DFT results

amorphous InGaZnO4 (cooled at 270 K/ps), Zn atom (bonded to 3 O; 2.96 Å from the defect) at interstitial H (charge -1; as a hydroxyl; nearest metals Ga at 2.5 Å, In at 2.7 Å, Zn at 3.0 Å, In at 3.4 Å and In at 3.5 Å); r2SCAN (remark: not checked against measurements; a learned potential made the glass; it may ionize in a larger cell; metals trap two of the electrons, and in HSE06 such forms are almost never as stable as charge +1; without the cell's charged background, about 0.2 eV higher per unit of positive charge; with the core hole its sign may differ); Zn 1s XPS binding energy shift (initial-state approximation) referenced to the mean of all Zn sites in the defect-free film 0.26 eV; initial-state zinc 1s core-electron binding energy minus that of the same atom without the defect -0.16 eV